Computed values

CsCl-type TiZn (ε_biax = +0.8% in the (001) plane) was studied in DFT (PBE), where its energy relative to the unstrained structure equals 0.481 meV per atom and its average in-plane normal stress (+ tensile, − compressive) equals 0.872 GPa.
Within RPBE, cubic BaZrO3 in Pm-3m (-1% uniaxial strain along [111]) is found to have an energy relative to the unstrained structure of 1.131 meV per atom and a longitudinal stress in uniaxial tension (+) or compression (−) of -2.111 GPa.
Within PET-MAD-S 1.6 (machine-learned potential), hafnon (hafnium silicate) ([100] axis strained uniaxially by +3.6%) is found to have an energy relative to the unstrained structure of 15.31 meV per atom and a longitudinal stress in uniaxial tension (+) or compression (−) of 12.00 GPa.
Within PET-OMat-S (machine-learned potential), Fe3CoB4 in Pm ([001] axis strained uniaxially by +2%) is found to have an energy relative to the unstrained structure of 2.425 meV per atom and a longitudinal stress in uniaxial tension (+) or compression (−) of 4.873 GPa.
Within EAM (force field), Fe5Pt3Ni2 in P4/mmm (ε_biax = -3% in the (100) plane) is found to have an energy relative to the unstrained structure of 13.97 meV per atom and an average in-plane normal stress (+ tensile, − compressive) of -5.942 GPa.
Within PET-OMat-S (machine-learned potential), ordered W0.375Mo0.625N in P3m1 (ε_biax = +3% in the (0001) plane) is found to have an energy relative to the unstrained structure of 27.87 meV per atom and an average in-plane normal stress (+ tensile, − compressive) of 14.01 GPa.
WMoS3Se in P3m1 (-0.8% biaxial strain in the (0001) plane) was studied in PET-OMat-S+D3(BJ) (machine-learned potential), where its energy relative to the unstrained structure equals 1.866 meV per atom and its average in-plane normal stress (+ tensile, − compressive) equals -2.102 GPa.
ordered SnSi1.5Ge0.5C2 in P3m1 (ε_biax = -2.25% in the (0001) plane) was studied in rev-vdW-DF2 (remark: doubtful), where its energy relative to the unstrained structure equals 17.22 meV per atom.
trigonal tellurium in P3_121 (ε = +2.4% along [1-100], all other strain components zero) was studied in DFT (PBE), where its energy relative to the unstrained structure equals 1.454 meV per atom and its longitudinal stress in uniaxial tension (+) or compression (−) equals 0.556 GPa.
A sheet of PtO2 (-1.6% biaxial strain in its plane) was studied in MACE-MPA-0+D3(BJ) (machine-learned potential), where its energy relative to the unstrained structure equals 8.508 meV per atom and its average in-plane stress (tensile positive) equals -3.074 N/m.
Within PET-OMat-S+D3(BJ) (machine-learned potential), GeSi2O6 in C222 ([100] axis strained uniaxially by -1%) is found to have an energy relative to the unstrained structure of 0.516 meV per atom and a longitudinal stress in uniaxial tension (+) or compression (−) of -1.172 GPa.
RbCuTiN2 in P-4m2 ([100] axis strained uniaxially by +1.5%) was studied in PET-MAD-S 1.6 (machine-learned potential), where its energy relative to the unstrained structure equals 1.091 meV per atom and its longitudinal stress in uniaxial tension (+) or compression (−) equals 1.577 GPa.